DFT results

When the (110) surface plane of PbPo (space group #225) (7.0 Å film) is calculated with TASK, the theoretical band gap is 0.20 eV. We ran DFT-r2SCAN on AlGa3N2PSb (space group Imm2) and found that its theoretical band gap is 0.00 eV. We ran HSEsol on the (100) surface plane of Ba₂CdSb₂ (space group #36) (9.7 Å film) and found that its theoretical band gap is 1.07 eV. When the (110) surface plane of Pt₅Au (space group #123) (9.9 Å film) is calculated with r2SCAN+SOC, the theoretical band gap is 0.00 eV. We ran DFT-HSE06 on Ra₂Mg₂SbPH₂ (space group #6) and found that its theoretical band gap is 2.19 eV. We ran DFT-HSE06 on the (101̄0) surface plane of Mg₃Y₃PtSi₂ (space group #189) (18.6 Å film) and found that its theoretical band gap is 0.00 eV. When the (10-10) surface of PbAl2ZrO6 (space group P-3m1) (11.9 Å film) is calculated with DFT-HSE06, the theoretical band gap is 3.12 eV. We ran DFT-HSE06 on the (010) surface plane of La₄N₂O₃ (space group #12) (3.7 Å film) and found that its theoretical band gap is 2.12 eV. We ran HISS on the (110) surface plane of Hf₅Co₄Zn (space group #123) (6.7 Å film) and found that its theoretical band gap is 0.00 eV. We ran DFT-r2SCAN on the (112̄0) surface plane of Nb₄AlC₂P (space group #187) (7.9 Å film) and found that its theoretical band gap is 0.00 eV. When the (100) surface of LaRuFeSi2 (space group I-4m2) (6.2 Å film) is calculated with DFT-PBEsol, the theoretical band gap is 0.00 eV. We ran HSE12s on the (100) surface plane of CaP₃ (space group #12) (7.9 Å film) and found that its theoretical band gap is 0.37 eV. We ran DFT-HSE06 on the (100) surface plane of BaZrIr (space group #129) (11.7 Å film) and found that its theoretical band gap is 0.00 eV. We ran DFT-HSE06 on the (101̄0) surface plane of AgIn (space group #191) (13.1 Å film) and found that its theoretical band gap is 0.00 eV. When PbFAt (space group #129) is calculated with DFT-HSE06, the theoretical band gap is 2.26 eV. We ran DFT-r2SCAN on the (100) surface plane of In₂Ga₃AsSb₄ (space group #44) (4.4 Å film) and found that its theoretical band gap is 1.01 eV.